harmonic transition-state theory on optB88-vdW//rev-vdW-DF2 predicts that the reaction Ta((CH3)3CN)* → Ta* + (CH3)3CN* on N-terminated ε-TaN(10-11) (remark: the same calculation in rev-vdW-DF2 missed its lab check on barriers; no saddle, and the path may rise further) has a log10 of the forward rate constant in s⁻¹ (200 °C) of 1.3, a log10 of the forward rate constant in s⁻¹ (300 °C) of 3.3, a log10 of the forward rate constant in s⁻¹ (400 °C) of 4.7 and a log10 of the backward rate constant in s⁻¹ (300 °C, per site at unit coverages) of 5.1.
r²SCAN+rVV10 gives the reaction Si3H8 → SiH(SiH3)2* + H* on amorphous Al$_{2}$O$_{3}$ with 7.2 OH/nm² (simulation cell cross-section 1.11 nm²) (remark: this method missed its lab check on barriers; a higher saddle may lie on the way; one patch of a glass that a learned potential made; the slab has a lower form) a transition-state energy (relative to the separated reactants) of 0.66 eV.
DFT-HSE06 predicts that Lu-doped wurtzite Al$_{0.67}$Sc$_{0.33}$N with Lu on 4.17% of cation sites (cell and ions relaxed to zero stress, single Al$_{30}$Sc$_{16}$Lu$_{2}$N$_{48}$ SQS cell) (remark: this method missed its lab check) has a computed band gap (counting any defect levels) of 4.56 eV.
HSE06 ΔSCF on r²SCAN geometries predicts that an In atom (with a share of the trapped electrons; neighbours O at 2.11, 2.18, 2.35, 2.42 and 2.43 Å; nearest metal Ga at 2.90 Å; 1.76 Å from the defect) at an O vacancy (charge 0; the missing O was bonded to 2 In and 1 Ga; nearest metals Ga at 1.6 Å, In at 1.8 Å, In at 1.9 Å, In at 3.1 Å and Ga at 3.3 Å) in amorphous In-Ga-Zn oxide (In:Ga:Zn = 4:2:3) (remark: not checked against measurements; a learned potential made the glass) has a core-level In 3d binding-energy shift (relative to its element's mean in the defect-free film) of -0.08 eV.